RPBE on r²SCAN geometries gives the recoil ejection of HfCl from the surface of hydroxylated monoclinic HfO2(-111) surface (terminal OH 2.3 nm⁻², bridging OH 2.3 nm⁻²) after adding HCl at 0.8 nm⁻² (center-of-mass impulse on HfCl along the outward normal, with its Hf atom 2.41 Å below the highest atom and 6 Hf-O bonds to the substrate, cell area 1.31 nm², T = 0 K) (remark: not checked against measurements) an energy cost of removing a neutral HfCl group with both fragment and surface held rigid of 18.76 eV.